Relaxed structures from a DFT study of an O vacancy holding one H in amorphous Al-Sn-Zn oxide (Al:Sn:Zn = 1:2:4)

They can include metastable forms and reference structures, such as a clean host or a free molecule. Learned potentials proposed many of the starting structures, and made any amorphous part.

A periodic cell (Al10HO94Sn20Zn40, net moment 1 μB), relaxed in HSE06:
165
Lattice="12.7325 0 0 0 12.7325 0 0 0 12.7325" pbc="T T T"
Sn 5.908 8.318 0.07
Sn 9.068 8.923 0.058
Zn 5.155 0.806 0.188
O 7.999 4.227 0.227
O 11.698 11.482 0.381
Zn 1.164 5.323 0.478
O 7.885 1.285 0.651
O 12.077 6.883 0.667
O 5.139 2.693 0.826
O 10.503 1.871 0.983
O 4.326 9.139 1.005
Zn 0.735 10.821 1.007
O 6.207 6.749 1.146
O 7.38 9.327 1.146
Zn 2.428 1.353 1.23
O 0.443 1.62 1.167
Zn 7.93 5.866 1.271
Zn 6.989 3.061 1.393
Zn 4.844 5.487 1.525
Zn 2.728 8.053 1.543
O 0.703 8.87 1.464
Zn 4.458 10.92 1.52
O 8.818 11.641 1.541
O 3.94 0.045 1.576
Sn 11.95 3.28 1.595
O 10.463 4.623 1.668
O 10.12 9.038 1.726
Sn 9.123 0.858 2.204
O 0.645 4.608 2.201
Zn 10.708 10.93 2.152
Al 7.607 10.614 2.341
O 2.89 2.85 2.435
Sn 11.805 8.138 2.401
O 6.133 11.441 2.38
O 1.31 11.951 2.416
O 3.238 5.931 2.465
O 6.032 4.416 2.74
Zn 12.628 0.597 2.883
O 8.33 2.651 2.913
Zn 4.709 2.927 2.967
O 10.788 12.691 3.018
H 2.734 8.569 3.169
O 8.224 6.17 3.298
Zn 5.064 12.684 3.312
O 11.805 2.415 3.378
Zn 10.048 5.268 3.389
Sn 2.206 4.404 3.467
O 11.835 9.84 3.504
O 10.86 7.052 3.669
O 8.272 9.894 3.801
Zn 9.085 7.967 3.872
Al 6.872 5.288 4.029
O 3.969 11.137 4.033
O 8.437 0.327 4.1
O 5.589 1.576 4.072
Zn 3.072 7.206 4.093
Sn 1.996 11.821 4.304
Sn 7.431 2.027 4.564
O 1.697 5.965 4.628
O 3.846 3.865 4.827
Zn 10.3 0.246 4.913
O 1.31 3.051 4.895
O 0.106 12.288 4.88
O 5.775 6.232 4.982
Sn 12.028 3.277 5.101
O 10.377 4.394 5.056
O 7.17 3.967 5.271
Zn 11.797 10.471 5.258
O 3.863 8.049 5.693
Sn 4.118 10.004 5.653
O 2.095 10.298 5.741
Sn 8.28 10.32 5.74
O 9.245 8.522 5.763
O 6.176 9.439 5.873
O 11.389 1.598 5.965
O 10.029 11.387 6.088
Sn 2.912 2.772 6.21
Zn 5.323 4.386 6.162
O 8.069 1.72 6.408
Zn 1.22 5.857 6.43
Zn 0.358 0.459 6.555
Sn 5.612 7.433 6.558
O 2.287 0.932 6.653
O 12.482 4.461 6.668
O 7.155 11.721 6.703
Zn 10.668 5.187 6.82
O 4.718 2.593 7.118
Zn 8.151 3.576 7.091
O 12.172 10.443 7.14
Zn 1.021 9.357 7.17
O 7.42 6.7 7.284
O 4.539 11.092 7.25
O 2.275 4.296 7.383
Al 7.88 0.363 7.504
O 1.079 7.391 7.529
O 4.905 5.779 7.595
Sn 8.971 7.856 7.632
Zn 10.524 1.813 7.674
O 8.029 9.633 7.749
Al 6.212 10.305 7.699
O 10.609 6.778 7.793
Zn 3.446 12.558 7.8
O 9.917 3.633 7.893
Al 10.863 11.531 7.866
O 9.52 0.221 8.166
O 12.035 0.28 8.194
Zn 0.605 3.69 8.218
O 5.389 8.681 8.155
O 6.808 3.813 8.395
Zn 3.498 5.001 8.727
Zn 6.522 5.692 8.754
O 7.161 1.01 8.958
Sn 5.614 2.351 9.008
O 2.047 9.243 9.081
Al 1.521 7.537 9.194
O 4.586 0.553 9.332
O 1.21 2.141 9.318
O 10.27 10.659 9.285
O 1.996 12.442 9.286
O 6.45 10.845 9.407
Al 0.328 0.456 9.636
O 3.857 3.356 9.738
O 12.258 4.24 9.685
Zn 11.095 7.094 9.69
O 9.14 8.006 9.656
Zn 10.276 4.149 9.78
O 2.745 6.441 9.847
Zn 4.585 9.057 9.804
Zn 8.306 9.974 9.789
Zn 8.917 1.054 10
Zn 2.922 1.438 10.052
O 0.155 7.513 10.321
Sn 1.938 10.748 10.343
Al 5.37 11.916 10.284
O 0.003 11.535 10.409
O 7.225 5.779 10.46
O 3.953 10.803 10.521
O 9.098 2.877 10.656
O 10.06 5.808 10.76
Al 8.489 6.852 10.928
O 5.945 2.745 10.987
O 12.469 1.34 11.098
Sn 0.475 3.178 11.055
Zn 7.413 3.988 11.078
Sn 10.886 11.047 11.165
O 4.576 7.88 11.319
O 9.886 0.107 11.376
Al 3.407 6.575 11.487
O 7.411 8.348 11.463
O 8.904 10.524 11.65
Sn 4.145 3.357 11.847
O 11.138 9.09 11.804
O 6.121 12.322 11.804
O 2.056 4.022 11.891
O 3.275 1.516 11.97
O 1.464 9.891 12.049
Sn 0.252 8.232 12.206
O 4.327 5.287 12.266
Zn 8.045 12.27 12.372
O 12.155 4.106 12.474
Zn 9.197 2.682 12.567
O 2.052 7.04 12.589
Zn 11.718 0.666 12.73
Zn 10.676 5.626 12.699
O 9.064 6.935 12.727

A periodic cell (Al10HO94Sn20Zn40, charge -1), relaxed in r2SCAN:
165
Lattice="12.7325 0 0 0 12.7325 0 0 0 12.7325" pbc="T T T"
O 9.134 6.916 0.048
O 8.017 4.281 0.247
Sn 9.176 8.908 0.201
O 11.642 11.507 0.331
Zn 5.565 1.033 0.364
O 12.477 6.463 0.362
O 4.413 9.382 0.66
O 7.559 1.229 0.815
O 5.069 2.908 0.833
Zn 1.494 5.487 0.75
Zn 0.64 10.775 0.94
Zn 4.793 11.202 0.882
O 10.347 1.823 1.042
Zn 2.429 1.339 1.123
O 6.149 6.713 1.069
O 0.395 1.57 1.174
O 7.385 9.272 1.185
Zn 7.934 5.935 1.314
Zn 2.826 8.423 1.349
O 4.036 0.167 1.402
Zn 4.881 5.31 1.362
Zn 7.057 3.143 1.461
O 0.762 8.86 1.484
Sn 11.92 3.249 1.633
O 8.677 11.671 1.561
O 10.469 4.655 1.717
O 10.144 9.134 1.919
Zn 10.602 10.96 1.986
O 3.171 5.537 2.201
Sn 9.032 0.851 2.265
O 0.627 4.495 2.294
Al 7.486 10.596 2.364
O 1.229 11.792 2.415
O 5.961 11.315 2.499
O 2.871 2.534 2.607
O 6.024 4.385 2.764
Zn 12.697 0.59 2.907
H 3.386 8.244 2.921
O 8.312 2.656 3.001
Zn 4.731 2.836 2.973
O 10.81 12.578 2.967
Sn 0.05 7.652 3.249
O 8.197 6.2 3.286
Zn 4.708 12.55 3.256
O 11.728 2.346 3.404
Zn 10.058 5.424 3.417
Sn 2.254 4.219 3.48
Zn 9.326 8.253 3.595
O 10.883 7.168 3.771
O 8.242 9.956 3.825
O 5.581 1.407 4.001
Al 6.818 5.343 4.015
Zn 3.622 6.929 3.984
O 8.506 0.317 4.212
O 12.568 9.6 4.202
Sn 1.345 10.999 4.248
O 3.472 11.258 4.16
Sn 7.365 1.976 4.616
O 2.111 5.867 4.653
O 5.596 6.407 4.742
O 0.205 12.503 4.811
Zn 10.507 0.147 4.884
O 1.306 2.999 4.947
O 3.952 3.727 4.864
Sn 12.014 3.286 5.094
O 10.364 4.425 5.051
O 7.102 4.034 5.295
Zn 11.279 9.721 5.644
O 3.804 8.135 5.687
Sn 4.02 10.103 5.689
Sn 8.222 10.448 5.74
O 9.516 8.75 5.765
O 6.13 9.553 5.839
O 11.398 1.616 5.998
O 1.998 10.294 6.046
O 10.039 11.414 6.143
Sn 2.927 2.712 6.241
Zn 5.372 4.225 6.311
Zn 1.381 5.852 6.373
Zn 0.408 0.489 6.546
O 7.981 1.792 6.487
Sn 5.576 7.495 6.475
O 12.531 4.533 6.624
O 2.303 0.909 6.733
Zn 10.711 5.254 6.774
O 7.12 11.806 6.782
Zn 8.169 3.67 7.077
O 7.442 6.75 7.121
O 4.737 2.46 7.167
Zn 0.918 9.26 7.26
O 4.529 11.109 7.323
O 2.317 4.274 7.391
O 12.012 10.23 7.35
O 4.941 5.794 7.517
O 1.068 7.314 7.542
Al 7.878 0.426 7.584
Sn 9.001 7.915 7.576
Zn 10.496 1.863 7.66
O 7.986 9.649 7.687
Al 6.199 10.329 7.734
O 10.65 6.834 7.75
O 9.927 3.703 7.879
Al 10.829 11.533 7.918
Zn 3.451 12.568 7.857
O 12.052 0.211 8.147
O 5.417 8.675 8.141
O 9.529 0.293 8.214
Zn 0.602 3.746 8.215
O 6.731 3.854 8.327
Zn 3.548 5.01 8.701
Zn 6.566 5.766 8.703
O 7.184 1.038 9.067
Sn 5.617 2.338 9.059
O 2.177 9.174 9.105
Al 1.528 7.494 9.203
O 1.142 2.159 9.296
O 10.12 10.705 9.328
O 1.967 12.436 9.295
O 4.587 0.538 9.423
O 6.457 10.856 9.457
Al 0.294 0.437 9.614
O 9.146 8.024 9.597
O 3.836 3.354 9.716
O 12.275 4.31 9.694
Zn 11.141 7.138 9.665
Zn 4.4 9.045 9.688
Zn 10.283 4.214 9.765
O 2.756 6.4 9.816
Zn 8.23 9.913 9.893
Zn 2.859 1.448 10.001
Zn 8.94 1.133 10.08
O 0.162 7.626 10.292
Sn 1.894 10.724 10.333
O 12.671 11.479 10.344
O 7.315 5.765 10.397
Al 5.333 11.877 10.362
O 3.916 10.788 10.523
O 9.092 2.966 10.682
O 10.114 5.87 10.752
Al 8.554 6.87 10.922
O 5.92 2.705 11.049
O 12.443 1.284 11.084
Sn 0.397 3.178 11.101
Zn 7.362 3.995 11.133
O 4.725 7.829 11.139
Sn 10.844 11.016 11.174
O 9.822 0.121 11.44
Al 3.493 6.617 11.415
O 7.521 8.343 11.452
Sn 4.033 3.349 11.826
O 8.906 10.505 11.752
O 3.064 1.587 11.915
O 11.124 9.034 11.892
O 1.915 4.081 12.027
O 1.427 9.901 12.045
O 6.023 12.166 11.972
O 4.372 5.269 12.094
Sn 0.28 8.16 12.284
O 11.665 3.703 12.377
Zn 8.055 12.275 12.403
Zn 9.537 3.102 12.576
O 2.28 7.204 12.563
Zn 11.599 0.71 12.714
Zn 10.785 5.674 12.721
Sn 5.954 8.313 12.707

A periodic cell (Al10HO94Sn20Zn40, charge -1), relaxed in HSE06:
165
Lattice="12.7325 0 0 0 12.7325 0 0 0 12.7325" pbc="T T T"
O 9.124 6.943 0.028
O 8.068 4.261 0.235
Sn 9.146 8.927 0.18
O 12.405 6.482 0.258
O 11.629 11.507 0.317
Zn 5.566 1.04 0.356
Zn 1.346 5.472 0.581
O 4.421 9.381 0.677
O 7.58 1.213 0.812
O 5.107 2.919 0.836
Zn 0.629 10.796 0.918
Zn 4.822 11.208 0.895
Zn 2.462 1.377 1.135
O 10.368 1.807 1.064
O 6.169 6.723 1.065
O 0.417 1.557 1.18
O 7.372 9.286 1.181
Zn 7.938 5.921 1.286
Zn 2.753 8.502 1.273
O 4.055 0.176 1.424
Zn 7.088 3.136 1.447
Zn 4.892 5.35 1.44
O 0.641 8.884 1.421
Sn 11.956 3.24 1.627
O 8.682 11.667 1.574
O 10.533 4.656 1.723
O 10.099 9.141 1.896
Zn 10.599 10.961 1.973
O 0.707 4.495 2.18
Sn 9.042 0.84 2.263
O 3.298 5.679 2.438
Al 7.498 10.589 2.38
O 1.245 11.753 2.419
O 5.977 11.31 2.515
O 2.903 2.636 2.566
O 6.093 4.384 2.772
Zn 12.72 0.572 2.924
H 3.088 8.51 2.937
O 8.323 2.62 3
Zn 4.756 2.866 2.983
O 10.822 12.574 2.977
Sn 0.023 7.683 3.212
O 8.252 6.199 3.259
Zn 4.731 12.553 3.273
O 11.811 2.364 3.397
Zn 10.132 5.453 3.405
Sn 2.253 4.272 3.481
Zn 9.287 8.232 3.558
O 10.883 7.22 3.792
O 8.235 9.944 3.849
Zn 3.245 7.086 3.894
O 5.587 1.425 4.019
Al 6.939 5.289 4.026
O 8.508 0.304 4.194
O 12.58 9.608 4.199
Sn 1.376 10.971 4.242
O 3.493 11.259 4.184
Sn 7.381 1.95 4.615
O 1.901 5.875 4.664
O 3.915 3.773 4.848
O 0.295 12.497 4.816
Zn 10.477 0.127 4.883
O 1.335 3.023 4.949
O 5.798 6.233 4.948
O 10.454 4.441 5.017
Sn 12.052 3.265 5.103
O 7.173 3.956 5.287
O 3.911 8.093 5.533
Zn 11.278 9.694 5.639
Sn 4.052 10.064 5.661
O 9.507 8.742 5.808
O 6.154 9.527 5.847
Sn 8.23 10.41 5.766
O 11.408 1.594 5.972
O 2.034 10.185 5.995
Zn 5.332 4.417 6.132
O 10.034 11.397 6.147
Sn 2.961 2.75 6.256
Zn 1.309 5.813 6.428
Zn 0.437 0.486 6.548
O 8.004 1.744 6.481
Sn 5.616 7.479 6.492
O 12.513 4.457 6.675
O 2.332 0.962 6.76
Zn 10.706 5.223 6.779
O 7.132 11.777 6.775
Zn 8.092 3.628 7.099
O 4.778 2.596 7.161
O 7.456 6.77 7.219
Zn 0.928 9.251 7.271
O 12.02 10.216 7.335
O 4.531 11.113 7.266
O 2.315 4.277 7.412
Al 7.876 0.393 7.589
Zn 10.422 1.869 7.574
O 4.951 5.812 7.568
O 1.077 7.307 7.569
Sn 9.014 7.916 7.613
O 7.971 9.631 7.715
Al 6.183 10.324 7.721
O 9.885 3.7 7.849
O 10.638 6.814 7.757
Al 10.851 11.522 7.908
Zn 3.456 12.558 7.852
O 12.077 0.178 8.136
O 5.347 8.695 8.103
O 9.534 0.293 8.213
Zn 0.618 3.701 8.242
O 6.829 3.838 8.499
Zn 3.553 5.017 8.715
Zn 6.572 5.754 8.742
O 7.16 1.013 9.053
Sn 5.617 2.354 9.054
O 2.162 9.175 9.114
Al 1.526 7.497 9.226
O 1.15 2.131 9.32
O 10.128 10.714 9.319
O 1.973 12.422 9.306
O 4.58 0.552 9.404
O 6.429 10.851 9.443
Al 0.298 0.411 9.611
O 9.155 8.026 9.621
O 3.852 3.364 9.739
Zn 10.264 4.192 9.737
O 12.252 4.264 9.697
Zn 11.129 7.104 9.671
Zn 4.41 9.038 9.707
O 2.745 6.402 9.848
Zn 8.222 9.92 9.883
Zn 2.868 1.447 10.03
Zn 8.934 1.115 10.056
O 0.144 7.644 10.285
Sn 1.895 10.718 10.331
Al 5.325 11.887 10.348
O 12.675 11.461 10.352
O 7.266 5.796 10.467
O 3.91 10.793 10.512
O 9.106 2.934 10.673
O 10.074 5.843 10.737
Al 8.537 6.876 10.932
O 5.923 2.703 11.049
O 12.45 1.254 11.083
Sn 0.376 3.142 11.088
Zn 7.396 3.984 11.1
O 4.697 7.826 11.173
Sn 10.829 11.035 11.162
O 9.813 0.115 11.432
Al 3.467 6.615 11.45
O 7.5 8.365 11.457
O 8.894 10.516 11.738
Sn 4.075 3.357 11.831
O 3.114 1.609 11.936
O 11.092 9.068 11.872
O 1.887 4.057 11.968
O 1.445 9.89 12.036
O 6.009 12.167 11.96
O 4.303 5.271 12.186
Sn 0.212 8.197 12.257
O 11.671 3.663 12.381
Zn 8.049 12.272 12.411
Zn 9.553 3.038 12.559
O 2.232 7.188 12.583
Zn 11.623 0.706 12.729
Zn 10.733 5.641 12.7
Sn 5.948 8.311 12.715

A periodic cell (Al10HO94Sn20Zn40, charge +1), relaxed in r2SCAN:
165
Lattice="12.7325 0 0 0 12.7325 0 0 0 12.7325" pbc="T T T"
O 9.06 6.964 0.034
Zn 5.077 0.719 0.124
Sn 5.893 8.384 0.112
O 8.011 4.236 0.226
Sn 9.197 8.934 0.201
O 11.687 11.488 0.28
Zn 1.042 5.323 0.396
O 12.125 6.814 0.644
O 7.905 1.29 0.667
O 5.158 2.594 0.806
Zn 0.748 10.808 0.821
O 10.524 1.863 0.935
O 6.223 6.757 1.1
Zn 2.465 1.405 1.199
O 0.494 1.596 1.189
O 4.271 9.054 1.178
O 7.428 9.296 1.235
Zn 7.923 5.861 1.286
Zn 6.979 3.044 1.362
O 0.839 8.888 1.447
Zn 4.835 5.529 1.458
Zn 2.699 7.897 1.452
O 3.915 0.007 1.608
Sn 11.935 3.267 1.588
O 8.696 11.66 1.605
O 10.471 4.646 1.69
O 10.413 9.073 1.846
Zn 10.65 10.966 1.945
Zn 4.137 10.776 1.992
Sn 9.182 0.886 2.221
O 0.636 4.607 2.179
O 2.965 2.979 2.311
O 3.276 6.176 2.442
Al 7.512 10.606 2.414
O 1.19 11.755 2.373
Sn 12.139 7.864 2.619
O 5.99 4.473 2.69
O 5.949 11.216 2.758
Zn 0.022 0.589 2.907
O 8.369 2.726 2.873
O 10.876 12.589 2.904
Zn 5.29 0.198 2.973
Zn 4.735 2.991 3.015
O 8.162 6.2 3.293
H 0.744 7.01 3.277
O 11.74 2.357 3.35
Sn 2.185 4.414 3.43
Zn 9.978 5.27 3.411
O 10.707 7.074 3.72
Zn 9.048 8.014 3.782
O 8.287 9.868 3.82
O 3.259 10.492 3.792
O 5.701 1.63 4.031
Al 6.789 5.347 4.006
O 12.357 9.528 4.022
O 8.59 0.402 4.141
Sn 1.203 10.8 4.141
Zn 3.724 6.729 4.3
Sn 7.551 2.109 4.566
O 1.999 5.905 4.718
Zn 10.569 0.063 4.848
O 1.316 3.034 4.805
O 3.929 3.838 4.807
O 5.641 6.404 4.824
O 0.175 12.388 4.764
Sn 12.011 3.248 5.066
O 10.312 4.335 5.061
O 7.138 4.064 5.26
Zn 11.233 9.603 5.603
Sn 3.928 10.009 5.619
Sn 8.216 10.379 5.737
O 3.767 8.045 5.759
O 9.466 8.637 5.778
O 6.085 9.484 5.832
O 11.446 1.559 5.95
O 1.922 10.303 6.004
O 10.022 11.343 6.077
Sn 2.91 2.76 6.161
O 8.048 1.806 6.443
Zn 5.431 4.206 6.352
Zn 1.281 5.842 6.427
Zn 0.435 0.401 6.489
O 2.302 0.934 6.619
O 12.497 4.482 6.594
Sn 5.583 7.493 6.56
O 7.108 11.782 6.695
Zn 10.679 5.202 6.778
O 4.699 2.481 7.117
Zn 8.22 3.642 7.126
O 7.422 6.727 7.175
O 4.487 11.122 7.168
Zn 0.903 9.256 7.295
O 11.964 10.167 7.285
O 2.282 4.26 7.372
Al 7.878 0.405 7.491
O 4.906 5.784 7.538
Zn 10.536 1.799 7.617
O 1.004 7.293 7.576
Sn 8.974 7.888 7.63
O 7.955 9.622 7.663
Al 6.152 10.336 7.667
O 10.588 6.76 7.796
Zn 3.45 12.605 7.764
O 9.973 3.636 7.897
Al 10.808 11.488 7.864
O 9.524 0.236 8.131
O 12.058 0.163 8.104
Zn 0.574 3.682 8.163
O 6.702 3.861 8.235
O 5.372 8.704 8.177
Zn 3.512 4.966 8.699
Zn 6.524 5.74 8.719
O 7.182 1.047 8.961
Sn 5.614 2.337 9.01
O 2.09 9.155 9.079
O 1.175 2.122 9.25
Al 1.516 7.456 9.219
O 1.991 12.437 9.241
O 4.588 0.534 9.338
O 10.105 10.677 9.29
O 6.455 10.87 9.371
Al 0.307 0.416 9.568
O 9.099 8.035 9.646
O 3.839 3.321 9.726
O 12.269 4.278 9.653
Zn 11.091 7.081 9.692
Zn 10.289 4.184 9.785
O 2.788 6.392 9.826
Zn 4.505 9.005 9.803
Zn 8.189 9.933 9.896
Zn 8.925 1.077 9.977
Zn 2.896 1.428 10.011
O 0.14 7.482 10.325
Sn 1.931 10.726 10.271
O 12.701 11.486 10.326
Al 5.358 11.89 10.282
O 7.224 5.811 10.419
O 3.947 10.782 10.492
O 9.082 2.915 10.627
O 10.031 5.837 10.781
O 5.971 2.78 10.969
Sn 0.468 3.156 11.005
Al 8.455 6.916 10.951
O 12.468 1.299 11.055
Zn 7.416 4.04 11.092
Sn 10.841 11.046 11.116
O 9.845 0.129 11.359
O 4.539 7.905 11.37
Al 3.423 6.545 11.472
O 7.388 8.408 11.471
Sn 4.144 3.322 11.848
O 11.114 9.065 11.797
O 8.913 10.521 11.762
O 6.131 12.288 11.8
O 3.278 1.456 11.949
O 2.049 3.972 11.893
O 1.465 9.861 11.971
Sn 0.236 8.216 12.213
O 4.341 5.259 12.261
O 12.124 4.065 12.444
Zn 8.051 12.296 12.359
Zn 9.195 2.668 12.528
O 2.023 6.967 12.507
Zn 11.766 0.668 12.715
Zn 10.651 5.629 12.708

A periodic cell (Al10HO94Sn20Zn40, charge +1), relaxed in HSE06:
165
Lattice="12.7325 0 0 0 12.7325 0 0 0 12.7325" pbc="T T T"
O 9.065 6.973 0.035
Zn 5.056 0.725 0.106
Sn 5.909 8.366 0.133
O 8.005 4.225 0.236
Sn 9.208 8.932 0.2
O 11.687 11.501 0.267
Zn 1.044 5.321 0.38
O 12.133 6.829 0.631
O 7.907 1.282 0.678
O 5.139 2.612 0.778
Zn 0.74 10.806 0.816
O 10.524 1.863 0.952
O 6.221 6.741 1.109
Zn 2.48 1.429 1.203
O 0.497 1.599 1.197
O 4.288 9.042 1.176
O 7.447 9.285 1.241
Zn 7.925 5.857 1.286
Zn 6.96 3.034 1.359
Zn 4.83 5.507 1.449
Zn 2.705 7.886 1.442
O 0.835 8.886 1.429
O 3.924 0.002 1.602
Sn 11.941 3.264 1.592
O 8.692 11.661 1.613
O 10.489 4.644 1.69
O 10.436 9.097 1.815
Zn 10.645 10.992 1.923
Zn 4.157 10.76 2.004
Sn 9.175 0.888 2.222
O 0.65 4.596 2.163
O 2.974 2.979 2.351
O 3.279 6.162 2.446
Al 7.523 10.595 2.421
O 1.184 11.736 2.38
Sn 12.133 7.888 2.6
O 5.985 4.463 2.699
O 5.964 11.208 2.755
Zn 0.022 0.583 2.915
O 8.357 2.709 2.876
O 10.865 12.605 2.909
Zn 5.28 0.181 2.978
Zn 4.73 3.004 3.078
O 8.161 6.184 3.304
H 0.718 7.007 3.252
O 11.774 2.374 3.354
Sn 2.173 4.419 3.427
Zn 10 5.287 3.408
O 10.696 7.108 3.685
Zn 9.018 7.997 3.81
O 8.279 9.864 3.838
O 3.266 10.502 3.808
O 5.704 1.614 4.032
Al 6.792 5.33 4.011
O 12.376 9.525 4.021
O 8.582 0.408 4.128
Sn 1.209 10.796 4.141
Zn 3.738 6.699 4.307
Sn 7.541 2.1 4.559
O 1.997 5.898 4.712
Zn 10.54 0.071 4.848
O 1.321 3.059 4.818
O 3.926 3.848 4.833
O 5.658 6.392 4.841
O 0.201 12.38 4.765
Sn 12.023 3.246 5.071
O 10.361 4.357 5.051
O 7.138 4.043 5.255
Zn 11.227 9.613 5.592
Sn 3.923 9.995 5.62
O 3.791 8.042 5.744
Sn 8.212 10.369 5.748
O 9.458 8.639 5.793
O 6.086 9.476 5.834
O 11.45 1.56 5.938
O 1.924 10.274 5.986
O 10.004 11.345 6.077
Sn 2.906 2.78 6.173
O 8.044 1.785 6.425
Zn 5.435 4.211 6.359
Zn 1.273 5.84 6.423
Zn 0.438 0.399 6.486
O 2.299 0.963 6.627
O 12.505 4.46 6.607
Sn 5.587 7.495 6.563
O 7.11 11.771 6.694
Zn 10.695 5.187 6.796
O 4.686 2.49 7.128
Zn 8.213 3.598 7.141
O 4.486 11.127 7.136
O 7.42 6.747 7.181
Zn 0.891 9.261 7.299
O 11.953 10.179 7.272
O 2.284 4.266 7.381
Al 7.874 0.398 7.485
O 4.918 5.795 7.545
Zn 10.547 1.789 7.609
O 1 7.288 7.58
Sn 8.968 7.892 7.636
O 7.951 9.619 7.666
Al 6.142 10.331 7.653
O 10.566 6.76 7.798
Zn 3.451 12.61 7.751
O 9.968 3.624 7.898
Al 10.806 11.49 7.864
O 9.517 0.241 8.13
O 12.055 0.171 8.105
Zn 0.586 3.688 8.185
O 6.694 3.855 8.23
O 5.356 8.71 8.164
Zn 3.515 4.986 8.702
Zn 6.545 5.737 8.713
O 7.169 1.052 8.941
Sn 5.605 2.34 9.004
O 2.029 9.176 9.068
Al 1.51 7.469 9.218
O 1.986 12.434 9.244
O 4.583 0.54 9.328
O 1.171 2.118 9.267
O 10.11 10.687 9.294
O 6.433 10.853 9.368
Al 0.304 0.415 9.572
O 9.087 8.038 9.643
O 3.841 3.329 9.722
O 12.264 4.255 9.67
Zn 11.089 7.081 9.69
Zn 10.285 4.177 9.796
O 2.794 6.42 9.823
Zn 4.588 9.028 9.838
Zn 8.199 9.938 9.89
Zn 8.912 1.079 9.974
Zn 2.893 1.427 10.01
O 0.141 7.476 10.33
Sn 1.924 10.727 10.264
O 12.697 11.493 10.329
Al 5.348 11.897 10.269
O 7.24 5.81 10.415
O 3.936 10.788 10.479
O 9.081 2.909 10.639
O 10.033 5.843 10.782
O 5.962 2.796 10.947
Sn 0.464 3.146 11.013
Al 8.458 6.919 10.955
O 12.464 1.3 11.056
Zn 7.418 4.042 11.101
Sn 10.84 11.052 11.116
O 9.822 0.112 11.353
O 4.561 7.907 11.386
Al 3.427 6.562 11.467
O 7.384 8.399 11.488
Sn 4.142 3.33 11.827
O 11.127 9.08 11.792
O 8.922 10.505 11.764
O 6.124 12.3 11.778
O 3.274 1.474 11.942
O 2.042 3.961 11.877
O 1.456 9.866 11.955
O 4.325 5.259 12.246
Sn 0.238 8.223 12.204
Zn 8.043 12.287 12.365
Zn 9.19 2.662 12.542
O 12.13 4.047 12.451
O 2.026 6.975 12.499
Zn 11.774 0.681 12.724
Zn 10.664 5.638 12.711
